First-principles data

Task: estimate the B3LYP result for Cd4TeSe3 (P-43m).
Answer: static relative permittivity 10.9

Task: estimate the G₀W₀@r2SCAN result for LiLu2Te3 (Immm).
Answer: excited-electron lifetime at 2 eV from one-shot GW 3.2 fs, mean free path for inelastic scattering of 2 eV electrons at the G0W0 level 1.3 nm, mean free path for inelastic scattering of 5 eV electrons at the G0W0 level 0.91 nm, hot-hole lifetime at 2 eV (G0W0) 28.9 fs and G0W0 hole inelastic mean free path at 2 eV 8.1 nm

Q: What does r2SCAN+rVV10 give for LiCu2Au8 (C2/m)?
A: The mass per unit volume is 16.25 g/cm3, the energy relative to competing phases is 18 meV per atom, the E_coh is 3.76 eV atom⁻¹ and the total DOS at the Fermi energy is 0.26 per eV per atom.

Task: estimate the r2SCAN meta-GGA result for Cu3ScS3 (R-3).
Answer: magnetization M 0.00 μ_B/atom

Q: What does r2SCAN meta-GGA give for Hf2Cr2C3 (C2/m)?
A: The magnetization M is 0.00 μ_B/atom.

Task: estimate the a calculation of effective masses (r2SCAN on HSE06's structure, without spin-orbit coupling) result for Bi2Ga2Al2O9 (Pbam).
Answer: absolute CBM offset between spin channels 0.00 eV, splitting between the lowest and next conduction bands at the conduction band minimum 1.21 eV, closest approach in energy of the top valence band to the next lower band around the VBM 0.00 eV, lowest hole effective mass in any crystal direction 1.20 mₑ, hole effective mass in the heaviest direction 5.78 mₑ and depth of the highest opposite-spin valence state below the valence band maximum 0.00 eV

Task: estimate the revTPSS result for MnB4 (P21/c).
Answer: magnetization M 0.00 μ_B/atom

Q: What does r2SCAN+rVV10 give for the (001) face of Zr6Mn7 (C2/m)?
A: The work function is 3.55 eV.